Simulation summary

At the transition-state theory on rev-vdW-DF2//r2SCAN+rVV10 level, HCOOH adsorbed on SiOCH, modeled as methylated amorphous SiO2 with 2.8 Si-CH3 and 1.4 OH per nm² (at a gas pressure of 10 Pa, in a 1.45 nm² simulation cell) (remark: not checked against measurements; one patch of a glass that a learned potential made; the slab may have a lower form) shows a log10 of the equilibrium fractional coverage by the intact molecule, ignoring reactions (250 °C) of -6.1.